Compound	Space group	Case	Theory	Remark	Result
MnVSe3	Pm, #6	point defect Va_Se⁰ (next to 3 Mn and 1 V), 30-atom simulation cell	r2SCAN+rVV10	doubtful	largest local spin magnetic moment μ_spin 4.220 μB
SrMgGa4 (11-20)	P-6m2, #187	film 11.0 angstroms in thickness	PET-OMat-S (machine-learned potential)	-	specific surface energy 0.50 J/m²
scheelite calcium tungsten oxide	-	point defect Ru_Ca, 10% Ru doping	PBEsol+DMFT	-	largest long-lived d-shell local moment in the paramagnetic state 3.704 μB; instantaneous d-shell moment (maximum over sites) 3.744 μB
zinc-blende ZnS	F-43m	Ni substituting for Zn, 1 in 16	DFT-r2SCAN	-	lattice constant a 5.377 Å; mean dopant–neighbour distance over the 4 closest atoms 2.271 Å; atomic volume change ΔΩ/Ω0 -0.665 %
ordered FeIrMnAl0.75Ga0.25	P-43m, #215	-	MACE-MPA-0 (machine-learned potential)	-	bulk modulus K 172 GPa
TiRu5Al4	P4/mmm	-	DFT-PBEsol	-	atomic volume 13.4 Å3/atom
HfZr2MoC4 (11-20)	R3m, #160	film 6.5 angstroms in thickness	N12	-	work function 2.98 eV
delafossite PtCoO2	-	point defect Sn_Co, on 1 of 7 sublattice sites	r2SCAN+rVV10	-	ΔE_sub 1.26 eV